Computed values

| Crystal | Space group | System | experiment | Method | Remark | Result |
|---|---|---|---|---|---|---|
| P2 Se1 Te2 | - | freestanding sheet | - | hybrid DFT (HSE06) | - | ionization energy 4.69 eV |
| BaSrHfTiO6 | F-43m | - | - | DFT-PBEsol | without LO-TO splitting | highest-frequency Γ mode without LO–TO splitting 820 1/cm |
| C1 Cu2 N2 | I4/mmm | -2.25% (100) biaxial strain, out-of-plane dimension fixed | - | MACE-MPA-0 (machine-learned potential) | without LO-TO splitting | highest-frequency Γ mode without LO–TO splitting 1977 1/cm |
| Sc2O3 | R-3c | +2% uniaxial strain along [0001] | unstrained Sc2O3 (Ia-3): electronic permittivity = 4 (square of refractive index), refractive index = 1.91 | DFT-PBEsol | - | lowest optical-branch frequency at the BZ center (negative for an imaginary mode) 197.9 1/cm; orientationally averaged electronic relative permittivity ε_r,∞ 4.817; isotropically averaged refractive index n(λ → ∞) 2.195; optical birefringence (extraordinary minus ordinary) -0.067 |
| Al1 B3 N4 | Pmm2 | at p = 2 GPa | - | GFN1-xTB (tight binding) | - | theoretical E_g^dir 1.270 eV |
| H1 O2 Sc1 | Cmc2_1 | at p = 2 GPa | - | r2SCAN+D3(BJ) | - | lowest optical-branch frequency at the BZ center (negative for an imaginary mode) 171.7 1/cm |
| Fe1 Hf1 O6 Sr2 | Fm-3m | - | - | hybrid DFT (HSE06) | - | theoretical band gap 0.00 eV |
| Bi | P4/nmm | - | - | DFT-PBE | doubtful: it includes the strain energy of another functional's geometry | total energy with respect to the C2/m structure -0.06 meV/atom |
| Nb5 P6 | P6_3/mcm | biaxially strained by +0.75% in the (0001) plane | - | PET-MAD-S 1.6 (machine-learned potential) | - | E_strain 1.135 meV/atom; mean in-plane normal stress in the tension-positive convention 1.455 GPa |
| C2 Hf1 Si1 | R3m | - | - | DFT (r2SCAN) | doubtful | harmonic mean of the directional hole effective masses 1.094 m0 |
| Hf1 S1 Se3 V1 | P3m1 | - | - | DFT (LDA) | - | N(E) within ~0.2 eV of E_F 0.389 states/eV per atom; spin polarisation in the vicinity of the Fermi level 28.20 %; largest local spin magnetic moment μ_spin 0.905 Bohr magnetons |
| Cd3 Hg2 S2 Se3 | Cm | keeping the Hg2Zn3S2Se3 lattice | - | DFT-PBEsol | - | theoretical band gap 0.00 eV |